Computed values

| Crystal | Symmetry | Method | Remark | Surface energy σ [J/m2] |
|---|---|---|---|---|
| VAs(110) surface | Cmcm, #63 | r2SCAN | - | 1.45 |
| HgCd4Te5(11-23) surface | R3m, #160 | r2SCAN | - | 0.29 |
| LuGaO3(20-21) surface | P63/mmc, #194 | r2SCAN | may be polar | 1.30 |
| HgZn3Te4(210) surface | Pmn21, #31 | r2SCAN | - | 0.23 |